When Co4CuAl5 (space group R-3m) (+3% biaxial strain in the (0001) plane) is calculated with WC, the density of states within about 0.2 eV of the Fermi energy is 0.601 states/eV per atom.
We ran HSE06 on Mo₃Ru₄Co (space group Cmm2) and found that its ΔE_f is 0.25 eV per atom.